r2SCAN+rVV10 shifted to the HSE06 gap gives the lead uranium tin sulfide PbUSn2S6 [R3] a refractive index at 589 nm (across c) of 4.24 and a refractive index at 589 nm (along c) of 3.54.
HSE06 hybrid DFT predicts that the radium ytterbium tungsten oxide Ra2YbWO6 [Fm-3m] has a calculated least direct gap of 0.71 eV.
r2SCAN meta-GGA predicts that the strontium lutetium copper selenide SrLuCuSe3 [Cmcm] has a field gradient Vzz (Sr) of 1.93 ×10²¹ V/m², a field gradient's asymmetry (Sr) of 0.90, a quadrupole coupling size (Sr) of 14.2 MHz, a highest NQR line (Sr) of 2.21 MHz, a field gradient Vzz (Lu) of 2.19 ×10²¹ V/m² and a field gradient's asymmetry (Lu) of 0.56.
r2SCAN shifted to the HSE06 gap gives Rb3VO3Se [P21/m] an onset of direct absorption at 1 per μm of 4.08 eV, a calculated onset above band gap of 0.08 eV, an onset of direct absorption at 10 per μm of 4.13 eV, a direct absorption at 589 nm of 0.00 per μm and an efficiency of an ideal solar cell 0.5 μm thick by direct absorption of 0.0 %.
r2SCAN+rVV10 gives YCl3·6H2O [P2/c] a volume of 10.7 Å³ per atom.
r2SCAN meta-GGA predicts that V6GeSb [Pm-3] has a unscreened plasma energy of free electrons of 2.87 eV, a lowest plasmon of 20.10 eV, a plasmonic quality −ε1/ε2 at 633 nm of 0.08, a sunlight absorbed by an opaque piece of 38 %, a daylight through a 10 nm film of 15 % and a mean interband ε2 from 800 to 2500 nm of 46.
r2SCAN meta-GGA predicts that the calcium scandium copper silicide CaSc2Cu4Si4 [Immm] has an energy of formation of -0.57 eV per atom.
r2SCAN meta-GGA predicts that cubic PdS2 has a colour CIELAB (L*) of 61, a colour CIELAB (a*) of -5, a colour CIELAB (b*) of -8 and a colour CIELAB (C*) of 10.
r2SCAN+rVV10 predicts that C13H11BF2N2O [P-1] has a mean electron mass of 22.00 electron masses.
r2SCAN meta-GGA predicts that the barium copper silicide Ba3Cu3Si2 [R-3m] has a mean Bader charge (Ba) of 1.11 e, a mean Bader charge (Cu) of -0.42 e and a mean Bader charge (Si) of -1.04 e.
r2SCAN shifted to the HSE06 gap predicts that the strontium ruthenium fluoride SrRuF6 [P-1] has a refractive index at 589 nm (at 38° from b) of 1.66, a refractive index at 589 nm (at 19° from c) of 1.70 and a refractive index at 589 nm (at 54° from a) of 1.74.
HSE06 hybrid DFT predicts that the strontium iron niobium oxide Sr3Fe2NbO9 [P-3m1] has a sizes of the largest moments within atomic spheres (Fe) of 3.81 μB.
r2SCAN meta-GGA predicts that the rubidium calcium neptunium oxide Rb4CaNp3O12 [Im-3m] has a mean electron mass of 2.90 electron masses.
r2SCAN meta-GGA predicts that intermetallic Y3NbPt12 [P4/mmm] has a mean Bader basin volume (Y) of 12.2 Å³, a mean Bader basin volume (Nb) of 11.6 Å³ and a mean Bader basin volume (Pt) of 18.4 Å³.
r2SCAN+U gives the potassium plutonium niobium oxide K2PuNb3O12 [R-3m] a net moment of 0.00 μB per atom.
r2SCAN meta-GGA predicts that the calcium yttrium selenide CaY4Se5 [I4/m] (remark: metallic, and in good metals electrons carry most of the heat) has a bulk over shear modulus of 1.92, a longitudinal sound speed of 4.92 km/s, a transverse sound speed of 2.73 km/s, a mean sound speed of 3.04 km/s, a Debye temperature of 313 K and a minimum lattice thermal conductivity of 0.69 W/(m K).
r2SCAN meta-GGA predicts that intermetallic Pd5Au4Zn [P4/mmm] has an interband ε2 (0.5 eV) of 52, an interband ε2 (0.75 eV) of 31, an interband ε2 (1 eV) of 23, an interband ε2 (1.25 eV) of 23, an interband ε2 (1.5 eV) of 20 and an interband ε2 (2 eV) of 16.
r2SCAN meta-GGA predicts that Sr2Ca2Au [C2/m] (remark: elastically unstable) has an elastic constant (C46) of -3.4 GPa.
r2SCAN meta-GGA gives Sr3CuRhO6 [C2/c] an electron density of states mass of 5.4 m_e, an effective density of conduction states at 300 K of 3.1e+20 per cm³, a distance to the next conduction band of its spin of 0.00 eV, a distance to the conduction bottom of the other spin of 0.74 eV, a hole mass of 5.1 m_e and a hole density of states mass of 3.6 m_e.
r2SCAN meta-GGA gives Dy5Au2Sb [I4/mcm] an interband ε2 (3 eV) of 7.5 and an interband ε2 (5 eV) of 7.3.
r2SCAN meta-GGA gives the titanium manganese boride Ti2MnB2 [P4/mbm] an absorption of a small sphere in water (400 to 700 nm) of 9.8 μm²/μm³ and an absorption of a small sphere in water (700 to 1350 nm) of 4.4 μm²/μm³.
r2SCAN meta-GGA predicts that CoTi2S4 [Fd-3m] has a wavelength (dip in reflectance) of 560 nm and a reflectance (dip in reflectance) of 27 %.
r2SCAN meta-GGA gives intermetallic LaMg8Pd4 [I4/mmm] a reflectance (450 nm) of 54 %, a reflectance (550 nm) of 70 %, a reflectance (633 nm) of 74 % and a reflectance (650 nm) of 75 %.
r2SCAN meta-GGA predicts that ZnIn3Ga3Ge2 [P-62m] has a unscreened plasma energy of free electrons of 6.79 eV, a least unscreened plasma energy over polarisations of 6.67 eV, a lowest plasmon of 13.02 eV, a plasmonic quality −ε1/ε2 at 633 nm of 1.1, a sunlight absorbed by an opaque piece of 17 % and a daylight through a 10 nm film of 8 %.